First-principles data

With r2SCAN with spin–orbit coupling, we obtain for ordered Cd0.2Zn0.8Se [R3m, rhombohedral] an intrinsic Seebeck coefficient at 900 K with DOS scattering of -723 uV/K.

With r2SCAN+U, we obtain for FeSbO4 [Cmmm] (at 300 K) a phononic part of the thermal conductivity of 29 W/m-K, an isotope-pure lattice thermal conductivity (LTC) of 30 W/m-K, a κph with boundary scattering for 100 nm grains of 17 W/m-K, a lattice thermal diffusivity of 11 mm²/s, a volumetric specific heat at constant volume of 2.74 MJ/(m³ K) and a heat-capacity-weighted anharmonic linewidth (% of frequency) of 0.98.